First-principles data

trigonal SnSi₄C₅ [No. 156] was studied in r²SCAN, where its a-axis length equals 3.176 angstrom and its c-axis length equals 13.07 angstrom.